Calculated properties

| compound | space group | system | functional | remark | result |
|---|---|---|---|---|---|
| hexagonal NbMoN2 | P63/mmc | - | optB88-vdW | - | N(E) within ~0.2 eV of EF 0.335 states/eV per atom |
| cubic PbNbO3 | Pm-3m | -3.6% equibiaxial strain in (001), other strain components zero | PBEsol | - | N(E) within ~0.2 eV of EF 0.363 states/eV per atom; strain-induced change in total energy 56.48 meV atom⁻¹; avg. in-plane stress (+ = tension) -20.99 GPa |
| orthorhombic YNiC2 | Amm2 | -3% equibiaxial strain in (001), other strain components zero | PBEsol | - | N(E) within ~0.2 eV of EF 0.339 states/eV per atom; average Fermi velocity 3.405 10⁵ m/s; strain-induced change in total energy 28.00 meV atom⁻¹; avg. in-plane stress (+ = tension) -13.40 GPa |
| hexagonal Lu (lutetium) | P63/mmc | - | PBEsol | - | N(E) within ~0.2 eV of EF 1.735 states/eV per atom; average Fermi velocity 2.953 10⁵ m/s |
| tetragonal ordered Ba0.5Sr0.5RuO3 | P4/mmm | (001)-plane biaxial strain: -4.5% | LDA | - | N(E) within ~0.2 eV of EF 0.707 states/eV per atom |
| tetragonal La2RuScO6 | I4/m | lattice parameters set to La2RuAlO6 values | PBEsol | - | N(E) within ~0.2 eV of EF 0.401 states/eV per atom; spin polarization near the Fermi level -86.65 %; maximum site-projected spin moment 0.719 Bohr magnetons |
| trigonal VSn2S6 | P-3m1 | P = 1 GPa | rev-vdW-DF2 | doubtful: the average over energy may be far from the value at the Fermi level itself, and can even change the other way | N(E) within ~0.2 eV of EF 0.321 states/eV per atom |
| rhombohedral CdRuPBi | R3m | - | r2SCAN | - | N(E) within ~0.2 eV of EF 0.515 states/eV per atom; average Fermi velocity 5.461 10⁵ m/s |